Relaxed structures from a DFT study of Fe on Al's site at the Al core of the 30° Shockley partial in AlAs (F-43m)

They can include metastable forms and reference structures, such as a clean host or a free molecule. Learned potentials proposed many of the starting structures, and made any amorphous part.

The defect in the perfect supercell (Al287As288Fe, net moment 5 μB), relaxed in r2SCAN:
576
Lattice="20.8685 -19.675 0 20.8685 19.675 0 0 0 16.0646" pbc="T T T"
As 20.869 -17.216 0
Al 23.188 -16.396 0
As 16.232 -13.937 0
As 23.188 -13.937 0
Al 18.55 -13.117 0
Al 25.507 -13.117 0
As 11.594 -10.658 0
As 18.55 -10.658 0
As 25.507 -10.657 0
Al 13.913 -9.838 0
Al 20.869 -9.838 0
Al 27.826 -9.837 0
As 13.913 -7.378 0
As 20.869 -7.378 0
As 27.826 -7.378 0
Al 9.275 -6.559 0
Al 16.231 -6.559 0
Al 23.188 -6.558 0
As 9.275 -4.099 0
As 16.231 -4.099 0
As 23.188 -4.099 0
As 30.144 -4.1 -0.001
As 37.099 -4.1 0
Al 4.638 -3.279 0
Al 11.594 -3.279 0
Al 18.55 -3.279 0
Al 25.506 -3.279 0
As 4.638 -0.82 0
As 11.594 -0.82 0
As 18.55 -0.82 0
As 25.506 -0.82 0
As 32.463 -0.821 -0.001
As 39.419 -0.82 0
Al 0 0 0
Al 6.956 0 0
Al 13.913 0 0
Al 20.869 0 0
Al 27.825 0 0
Al 34.781 -0.001 0
As 6.957 2.459 0
As 13.913 2.459 0
As 20.869 2.459 0
As 27.825 2.459 0
As 34.781 2.458 0
Al 9.275 3.279 0
Al 16.231 3.279 0
Al 23.188 3.279 0
Al 30.144 3.278 0
Al 37.1 3.278 0
As 9.276 5.738 0
As 16.231 5.739 0
As 23.187 5.738 0
As 30.144 5.738 0
Al 11.594 6.559 0
Al 18.55 6.558 0
Al 25.506 6.558 0
Al 32.462 6.558 0
As 11.594 9.019 0
As 18.55 9.018 0
As 25.506 9.017 0
Al 20.869 9.837 0
Al 27.825 9.837 0
As 20.869 12.297 0
As 27.825 12.296 0
Al 23.187 13.116 0
As 23.187 15.576 0
Al 18.549 16.395 0
Al 19.709 -16.396 2.008
As 19.71 -13.937 2.008
As 26.666 -13.937 2.008
Al 15.072 -13.117 2.008
Al 22.028 -13.117 2.008
As 15.072 -10.658 2.008
As 22.029 -10.657 2.008
As 28.985 -10.657 2.008
Al 10.435 -9.838 2.008
Al 17.391 -9.838 2.008
Al 24.347 -9.838 2.008
As 10.434 -7.378 2.008
As 17.391 -7.378 2.008
As 24.348 -7.378 2.008
As 31.304 -7.379 2.007
Al 12.753 -6.559 2.008
Al 19.71 -6.558 2.008
Al 26.667 -6.558 2.008
Al 33.623 -6.559 2.004
As 5.797 -4.099 2.008
As 12.753 -4.099 2.008
As 19.709 -4.099 2.008
As 26.666 -4.099 2.008
As 33.622 -4.1 2.007
Al 8.116 -3.279 2.008
Al 15.072 -3.279 2.008
Al 22.028 -3.279 2.008
Al 28.985 -3.28 2.007
Al 35.94 -3.28 2.008
As 1.16 -0.82 2.008
As 8.116 -0.82 2.008
As 15.072 -0.82 2.008
As 22.028 -0.82 2.008
As 28.984 -0.821 2.008
As 35.941 -0.82 2.008
Al 3.478 0 2.008
Al 10.434 0 2.008
Al 17.391 0 2.008
Al 24.347 0 2.008
Al 31.303 -0.001 2.008
Al 38.259 0 2.008
As 3.478 2.459 2.008
As 10.434 2.459 2.008
As 17.391 2.459 2.008
As 24.347 2.459 2.008
As 31.303 2.458 2.008
As 38.259 2.459 2.008
Al 5.797 3.279 2.008
Al 12.753 3.279 2.008
Al 19.709 3.279 2.008
Al 26.666 3.279 2.008
Al 33.622 3.278 2.008
As 12.753 5.739 2.008
As 19.709 5.738 2.008
As 26.666 5.738 2.008
As 33.622 5.738 2.008
Al 8.116 6.558 2.008
Al 15.071 6.558 2.007
Al 22.028 6.558 2.008
Al 28.984 6.558 2.008
As 15.072 9.018 2.007
As 22.028 9.018 2.008
As 28.984 9.017 2.008
Al 10.435 9.837 2.008
Al 17.39 9.838 2.007
Al 24.347 9.837 2.008
As 17.39 12.297 2.008
As 24.347 12.297 2.008
Al 19.709 13.117 2.007
Al 26.665 13.116 2.008
As 19.709 15.576 2.008
Al 22.028 16.396 2.008
As 20.869 -17.216 4.016
Al 23.187 -16.396 4.016
As 16.232 -13.937 4.016
As 23.188 -13.937 4.016
Al 18.55 -13.117 4.016
Al 25.506 -13.117 4.016
As 11.594 -10.658 4.016
As 18.55 -10.658 4.016
As 25.506 -10.657 4.016
Al 13.913 -9.838 4.016
Al 20.869 -9.838 4.016
Al 27.825 -9.838 4.016
As 13.913 -7.378 4.016
As 20.869 -7.378 4.016
As 27.826 -7.378 4.016
Al 9.275 -6.559 4.016
Al 16.232 -6.559 4.016
Al 23.188 -6.558 4.016
Al 30.144 -6.559 4.015
As 9.275 -4.099 4.016
As 16.231 -4.099 4.016
As 23.188 -4.099 4.016
As 30.144 -4.099 4.016
As 37.1 -4.099 4.016
Al 4.638 -3.279 4.016
Al 11.594 -3.279 4.016
Al 18.55 -3.279 4.016
Al 25.507 -3.279 4.016
Al 32.463 -3.28 4.015
As 4.638 -0.82 4.016
As 11.594 -0.82 4.016
As 18.55 -0.82 4.016
As 25.506 -0.82 4.016
As 32.463 -0.821 4.016
As 39.419 -0.82 4.016
Al 0 0 4.016
Al 6.956 0 4.016
Al 13.912 0 4.016
Al 20.869 0 4.016
Al 27.825 -0.001 4.016
Al 34.781 0 4.016
As 6.957 2.459 4.016
As 13.912 2.459 4.016
As 20.869 2.459 4.016
As 27.825 2.459 4.016
As 34.781 2.459 4.016
Al 9.275 3.279 4.016
Al 16.231 3.279 4.016
Al 23.187 3.279 4.016
Al 30.144 3.278 4.016
Al 37.1 3.279 4.016
As 9.275 5.738 4.016
As 16.231 5.739 4.016
As 23.187 5.738 4.016
As 30.144 5.738 4.016
Al 11.594 6.558 4.016
Al 18.55 6.558 4.016
Al 25.506 6.558 4.016
Al 32.462 6.558 4.016
As 11.594 9.017 4.016
As 18.549 9.018 4.016
As 25.506 9.017 4.016
Al 13.912 9.838 4.016
Al 20.868 9.837 4.016
Al 27.825 9.837 4.016
As 13.912 12.297 4.016
As 20.868 12.297 4.016
As 27.825 12.296 4.016
Al 16.231 13.117 4.016
Al 23.187 13.116 4.016
As 23.187 15.576 4.016
Al 18.55 16.396 4.016
Al 19.709 -16.396 6.024
As 19.71 -13.937 6.024
As 26.666 -13.937 6.024
Al 15.072 -13.117 6.024
Al 22.028 -13.117 6.024
As 15.072 -10.658 6.024
As 22.028 -10.657 6.024
As 28.984 -10.657 6.024
Al 10.435 -9.838 6.024
Al 17.391 -9.838 6.024
Al 24.347 -9.838 6.024
As 10.434 -7.378 6.024
As 17.391 -7.378 6.024
As 24.347 -7.378 6.024
As 31.303 -7.378 6.024
Al 12.753 -6.559 6.024
Al 19.71 -6.558 6.024
Al 26.666 -6.558 6.024
Al 33.62 -6.558 6.024
As 5.797 -4.099 6.024
As 12.753 -4.099 6.024
As 19.71 -4.099 6.024
As 26.666 -4.099 6.024
As 33.622 -4.099 6.024
Al 8.116 -3.279 6.024
Al 15.072 -3.279 6.024
Al 22.028 -3.279 6.024
Al 28.985 -3.28 6.024
Al 35.941 -3.28 6.024
As 1.16 -0.82 6.024
As 8.116 -0.82 6.024
As 15.072 -0.82 6.024
As 22.028 -0.82 6.024
As 28.984 -0.82 6.024
As 35.94 -0.82 6.024
Al 3.478 0 6.024
Al 10.434 0 6.024
Al 17.39 0 6.024
Al 24.347 0 6.024
Al 31.303 -0.001 6.024
Al 38.259 0 6.024
As 3.478 2.459 6.024
As 10.434 2.459 6.024
As 17.39 2.46 6.024
As 24.347 2.459 6.024
As 31.303 2.459 6.024
As 38.259 2.459 6.024
Al 5.797 3.279 6.024
Al 12.753 3.279 6.024
Al 19.709 3.279 6.024
Al 26.666 3.279 6.024
Al 33.622 3.279 6.024
As 12.753 5.738 6.024
As 19.709 5.739 6.024
As 26.666 5.738 6.024
As 33.622 5.738 6.024
Al 8.116 6.558 6.024
Al 15.072 6.559 6.024
Al 22.028 6.558 6.024
Al 28.984 6.558 6.024
As 15.072 9.018 6.024
As 22.028 9.018 6.024
As 28.984 9.017 6.024
Al 10.435 9.837 6.024
Al 17.39 9.838 6.024
Al 24.346 9.837 6.024
As 17.39 12.297 6.024
As 24.346 12.297 6.024
Al 19.709 13.117 6.024
Al 26.665 13.116 6.024
As 19.709 15.576 6.024
Al 22.028 16.396 6.024
As 20.869 -17.216 8.032
Al 23.187 -16.396 8.032
As 16.232 -13.937 8.032
As 23.188 -13.937 8.032
Al 18.55 -13.117 8.032
Al 25.506 -13.117 8.032
As 11.594 -10.658 8.032
As 18.55 -10.658 8.032
As 25.506 -10.657 8.032
Al 13.913 -9.838 8.032
Al 20.869 -9.838 8.032
Al 27.825 -9.838 8.032
As 13.913 -7.378 8.032
As 20.869 -7.378 8.032
As 27.826 -7.378 8.032
Al 9.275 -6.559 8.032
Al 16.231 -6.559 8.032
Al 23.188 -6.558 8.032
Al 30.144 -6.559 8.033
As 9.275 -4.099 8.032
As 16.231 -4.099 8.032
As 23.188 -4.099 8.032
As 30.144 -4.099 8.032
As 37.1 -4.099 8.032
Al 4.638 -3.279 8.032
Al 11.594 -3.279 8.032
Al 18.55 -3.279 8.032
Al 25.507 -3.279 8.032
Al 32.463 -3.28 8.033
As 4.638 -0.82 8.032
As 11.594 -0.82 8.032
As 18.55 -0.82 8.032
As 25.506 -0.82 8.032
As 32.463 -0.821 8.032
As 39.419 -0.82 8.032
Al 0 0 8.032
Al 6.956 0 8.032
Al 13.912 0 8.032
Al 20.869 0 8.032
Al 27.825 -0.001 8.032
Al 34.781 0 8.032
As 6.957 2.459 8.032
As 13.912 2.459 8.032
As 20.869 2.459 8.032
As 27.825 2.459 8.032
As 34.781 2.459 8.032
Al 9.275 3.279 8.032
Al 16.231 3.279 8.032
Al 23.188 3.279 8.032
Al 30.144 3.278 8.032
Al 37.1 3.279 8.032
As 9.275 5.738 8.032
As 16.231 5.739 8.032
As 23.187 5.738 8.032
As 30.144 5.738 8.032
Al 11.594 6.558 8.032
Al 18.55 6.558 8.032
Al 25.506 6.558 8.032
Al 32.462 6.558 8.032
As 11.594 9.018 8.032
As 18.549 9.018 8.032
As 25.506 9.017 8.032
Al 13.912 9.838 8.033
Al 20.868 9.837 8.032
Al 27.825 9.837 8.032
As 13.912 12.297 8.032
As 20.868 12.297 8.032
As 27.825 12.296 8.032
Al 16.231 13.117 8.033
Al 23.187 13.116 8.032
As 23.187 15.576 8.032
Al 18.55 16.396 8.032
Al 19.709 -16.396 10.04
As 19.71 -13.937 10.04
As 26.666 -13.937 10.04
Al 15.072 -13.117 10.04
Al 22.028 -13.117 10.04
As 15.072 -10.658 10.04
As 22.029 -10.657 10.04
As 28.985 -10.657 10.04
Al 10.435 -9.838 10.04
Al 17.391 -9.838 10.04
Al 24.347 -9.838 10.04
As 10.434 -7.378 10.04
As 17.391 -7.378 10.04
As 24.348 -7.378 10.04
As 31.304 -7.379 10.041
Al 12.753 -6.559 10.04
Al 19.71 -6.558 10.04
Al 26.667 -6.558 10.04
Al 33.622 -6.559 10.044
As 5.797 -4.099 10.04
As 12.753 -4.099 10.04
As 19.709 -4.099 10.04
As 26.666 -4.099 10.04
As 33.622 -4.1 10.041
Al 8.116 -3.279 10.04
Al 15.072 -3.279 10.04
Al 22.028 -3.279 10.04
Al 28.985 -3.28 10.041
Al 35.94 -3.28 10.04
As 1.16 -0.82 10.04
As 8.116 -0.82 10.04
As 15.072 -0.82 10.04
As 22.028 -0.82 10.04
As 28.984 -0.821 10.04
As 35.941 -0.82 10.04
Al 3.478 0 10.04
Al 10.434 0 10.04
Al 17.391 0 10.04
Al 24.347 0 10.04
Al 31.303 -0.001 10.04
Al 38.259 0 10.04
As 3.478 2.459 10.04
As 10.434 2.459 10.04
As 17.391 2.459 10.04
As 24.347 2.459 10.04
As 31.303 2.458 10.04
As 38.259 2.459 10.04
Al 5.797 3.279 10.04
Al 12.753 3.279 10.04
Al 19.709 3.279 10.04
Al 26.666 3.279 10.04
Al 33.622 3.278 10.04
As 12.753 5.739 10.04
As 19.709 5.738 10.04
As 26.666 5.738 10.04
As 33.622 5.738 10.04
Al 8.116 6.558 10.04
Al 15.071 6.558 10.041
Al 22.028 6.558 10.04
Al 28.984 6.558 10.04
As 15.072 9.018 10.041
As 22.028 9.018 10.04
As 28.984 9.017 10.04
Al 10.435 9.838 10.04
Al 17.39 9.838 10.041
Al 24.347 9.837 10.04
As 17.39 12.297 10.041
As 24.347 12.297 10.04
Al 19.709 13.117 10.041
Al 26.665 13.116 10.04
As 19.709 15.576 10.04
Al 22.028 16.396 10.04
As 20.869 -17.216 12.048
Al 23.188 -16.396 12.048
As 16.231 -13.937 12.048
As 23.188 -13.937 12.048
Al 18.55 -13.117 12.048
Al 25.507 -13.117 12.048
As 11.594 -10.658 12.048
As 18.55 -10.658 12.048
As 25.507 -10.657 12.048
Al 13.913 -9.838 12.048
Al 20.869 -9.838 12.048
Al 27.826 -9.837 12.048
As 13.913 -7.378 12.048
As 20.869 -7.378 12.048
As 27.826 -7.378 12.048
Al 9.275 -6.559 12.048
Al 16.231 -6.559 12.048
Al 23.188 -6.558 12.048
As 9.275 -4.099 12.048
As 16.231 -4.099 12.048
As 23.188 -4.099 12.048
As 30.144 -4.1 12.049
As 37.099 -4.1 12.048
Al 4.638 -3.279 12.048
Al 11.594 -3.279 12.048
Al 18.55 -3.279 12.048
Al 25.506 -3.279 12.048
As 4.638 -0.82 12.048
As 11.594 -0.82 12.048
As 18.55 -0.82 12.048
As 25.506 -0.82 12.048
As 32.463 -0.821 12.048
As 39.419 -0.82 12.048
Al 0 0 12.048
Al 6.956 0 12.048
Al 13.913 0 12.048
Al 20.869 0 12.048
Al 27.825 0 12.048
Al 34.781 -0.001 12.048
As 6.957 2.459 12.048
As 13.913 2.459 12.048
As 20.869 2.459 12.048
As 27.825 2.459 12.048
As 34.781 2.458 12.048
Al 9.275 3.279 12.048
Al 16.231 3.279 12.048
Al 23.188 3.279 12.048
Al 30.144 3.278 12.048
Al 37.1 3.278 12.048
As 9.276 5.738 12.048
As 16.231 5.739 12.049
As 23.187 5.738 12.048
As 30.144 5.738 12.048
Al 11.594 6.559 12.048
Al 18.55 6.558 12.048
Al 25.506 6.558 12.048
Al 32.462 6.558 12.048
As 11.594 9.019 12.048
As 18.55 9.018 12.048
As 25.506 9.017 12.048
Al 13.912 9.841 12.05
Al 20.869 9.837 12.048
Al 27.825 9.837 12.048
As 20.869 12.297 12.049
As 27.825 12.296 12.048
Al 16.227 13.116 12.05
Al 23.187 13.116 12.048
As 23.187 15.576 12.048
Al 18.549 16.395 12.048
Al 30.147 -6.559 12.051
Al 32.464 -3.283 12.051
As 13.904 12.303 12.063
Al 19.709 -16.396 14.056
As 19.709 -13.937 14.056
As 26.666 -13.936 14.056
Al 15.072 -13.117 14.056
Al 22.028 -13.117 14.056
As 15.072 -10.658 14.056
As 22.028 -10.658 14.056
As 28.985 -10.657 14.056
Al 10.435 -9.838 14.056
Al 17.391 -9.838 14.056
Al 24.347 -9.838 14.056
As 10.435 -7.379 14.056
As 17.391 -7.378 14.056
As 24.348 -7.378 14.056
As 31.32 -7.372 14.056
Al 12.753 -6.559 14.056
Al 19.71 -6.559 14.056
Al 26.666 -6.558 14.056
Fe 33.622 -6.559 14.056
As 5.797 -4.099 14.056
As 12.753 -4.099 14.056
As 19.709 -4.099 14.056
As 26.666 -4.099 14.056
As 33.622 -4.118 14.056
Al 8.116 -3.279 14.056
Al 15.072 -3.279 14.056
Al 22.028 -3.279 14.056
Al 28.985 -3.28 14.056
Al 35.937 -3.282 14.056
As 1.16 -0.82 14.056
As 8.116 -0.82 14.056
As 15.072 -0.82 14.056
As 22.028 -0.82 14.056
As 28.984 -0.82 14.056
As 35.94 -0.821 14.056
Al 3.478 0 14.056
Al 10.435 0 14.056
Al 17.391 0 14.056
Al 24.347 0 14.056
Al 31.303 -0.001 14.056
Al 38.26 -0.001 14.056
As 3.479 2.459 14.056
As 10.435 2.459 14.056
As 17.391 2.459 14.056
As 24.347 2.459 14.056
As 31.303 2.458 14.056
As 38.259 2.458 14.056
Al 5.797 3.279 14.056
Al 12.753 3.28 14.056
Al 19.709 3.279 14.056
Al 26.666 3.279 14.056
Al 33.622 3.278 14.056
As 12.753 5.739 14.056
As 19.709 5.738 14.056
As 26.666 5.738 14.056
As 33.622 5.738 14.056
Al 8.117 6.558 14.056
Al 15.072 6.56 14.056
Al 22.028 6.558 14.056
Al 28.984 6.558 14.056
As 15.072 9.019 14.056
As 22.028 9.018 14.056
As 28.984 9.017 14.056
Al 10.436 9.841 14.056
Al 17.39 9.838 14.056
Al 24.347 9.837 14.056
As 17.389 12.296 14.056
As 24.347 12.297 14.056
Al 19.708 13.116 14.056
Al 26.666 13.116 14.056
As 19.709 15.576 14.056
Al 22.028 16.395 14.056
As 13.904 12.303 16.05
Al 30.147 -6.559 16.062
Al 32.464 -3.283 16.062
Al 13.912 9.841 16.063
Al 16.227 13.116 16.063
